Computed values

* glassy InGaZnO₄, O atom (bonded to 1 In, 2 Ga and 1 Zn at 1.86 to 2.27 Å), sample 6, generated by quenching, no defect introduced: HSE06 on r2SCAN geometries (remark: such values missed their lab check; a learned potential made the glass) ¹⁷O quadrupole coupling constant (C_Q) -2.49 MHz